HF2⁻ attack, with NH4⁺, on the Si-Si bond of SiH(OH)-Si in water, at an edge site of a ten-atom Si cluster capped with H that models a Si(100) surface, 3 further explicit waters, etchant at 1 mol/L, its parts already together, associative path
functional: PBE0-D3(BJ)/SMD//B3LYP-D4
remark: this method missed its lab check
Gibbs energy ΔG of the post-reactive complex relative to the reactants at infinite separation (25 °C): -38.2 kJ/mol